SiH2(NHtBu)2 adsorbed on GaN(0001), with OH on three in four of the top Ga atoms and H2O on the rest (coverage 0.95 per nm², intact) was studied in r2SCAN+rVV10 (remark: the slab has an unscreened polarization field; the surface is metastable, as it has a lower form), where its shortest hydrogen bond (O-H···N, from the surface's H to the acceptor) equals 2.02 Å, its largest change in Si-N bond length on adsorption equals 0.025 Å, its largest change in C-N bond length on adsorption equals 0.020 Å and its largest change in Si-H bond length on adsorption equals 0.011 Å.